Calculated properties

## CoCp(CO)2 adsorbed on Si(100)-(2×1), with one F on each dimer atom, molecular adsorbate, areal density 0.85 nm⁻²
r²SCAN+rVV10 results
remark: at best metastable, as a reacted form is lower in r2SCAN+rVV10
net Bader charge of the adsorbate: 0.02 e
adsorbate-induced shift of the vacuum level: -0.87 eV

## ZnMe2 adsorbed on TiN(111), with a full layer of NH in the places of the next N, molecular adsorbate, areal density 1.08 nm⁻²
r²SCAN+rVV10 results
remark: an idealized termination
net Bader charge of the adsorbate: 0.00 e
Φ(with adsorbate) − Φ(without adsorbate): 0.12 eV

## ZrCp(NMe2)3 adsorbed on Ru(0001), with a quarter layer of O in hcp hollows (2×2), molecular adsorbate, areal density 0.99 nm⁻²
r²SCAN+rVV10 results
net Bader charge of the adsorbate: 0.36 e
Φ(with adsorbate) − Φ(without adsorbate): -1.51 eV

## SiH2(NMe2)2 adsorbed on a free monolayer of MoS2, coverage 0.72 per nm², intact
r²SCAN+rVV10 results
net Bader charge of the adsorbate: 0.03 e
adsorbate-induced shift of the vacuum level: -0.45 eV

## Mo(NMe2)4 adsorbed on dried amorphous SiO2, with strained, exposed Si and 1.4 free OH per nm², molecular adsorbate, areal density 0.69 nm⁻²
r²SCAN+rVV10 results
remark: the program warned about an electronic state; not fully relaxed; one small patch, and a learned potential made the glass; the surface is metastable, as it has a lower form; at best metastable, as a reacted form is lower in r2SCAN+rVV10
net Bader charge of the adsorbate: -0.04 e
adsorbate-induced shift of the vacuum level: -1.61 eV
adsorbate spin magnetic moment from Hirshfeld partitioning (absolute value): 1.93 μ_B

## SiHI2 on the (111) surface of molybdenum
rev-vdW-DF2 results
remark: some starts fell apart, so it may be short-lived
net Bader charge of the adsorbate: -0.59 e
adsorption-induced work function change at a coverage of one adsorbate per 1.2 nm²: -0.01 eV
largest harmonic frequency of the adsorbed species: 1538 cm-1

## CHCCCHCHC(ads) on NiSi(111) with Ni/Si termination
rev-vdW-DF2 results
net Bader charge of the adsorbate: -3.93 e
adsorption-induced work function change at a coverage of one adsorbate per 1.16 nm²: -0.50 eV
largest harmonic frequency of the adsorbed species: 3047 cm-1

## XeF2 adsorbed on unsupported graphene, molecular adsorbate, areal density 0.77 nm⁻²
r²SCAN+rVV10 results
net Bader charge of the adsorbate: -0.01 e
Φ(with adsorbate) − Φ(without adsorbate): 0.10 eV

## CHCCHCHCC adsorbed on Si-terminated PtSi(011) (axes b < a < c)
rev-vdW-DF2 results
net Bader charge of the adsorbate: -2.00 e
adsorption-induced work function change at a coverage of one adsorbate per 1.58 nm²: -0.48 eV
largest harmonic frequency of the adsorbed species: 3052 cm-1

## Ir(C2H5)(CO)3(ads) on IrAl(110) with Al/Ir termination
rev-vdW-DF2 results
net Bader charge of the adsorbate: -0.84 e
adsorption-induced work function change at a coverage of one adsorbate per 1.02 nm²: 0.04 eV
largest harmonic frequency of the adsorbed species: 3002 cm-1

## hexafluoroacetylacetone (enol) adsorbed on bare rutile SnO2(110), molecular adsorbate, areal density 0.78 nm⁻²
r²SCAN+rVV10 results
remark: at best metastable, as a reacted form is lower in r2SCAN+rVV10
net Bader charge of the adsorbate: -0.19 e
adsorbate-induced shift of the vacuum level: -0.11 eV

## Si2Cl6 adsorption on clean Ia-3 Y2O3(111), molecular adsorbate, areal density 0.52 nm⁻²
r²SCAN+rVV10 results
remark: at best metastable, as a reacted form is lower in r2SCAN+rVV10
net Bader charge of the adsorbate: -0.09 e
adsorbate-induced shift of the vacuum level: 0.60 eV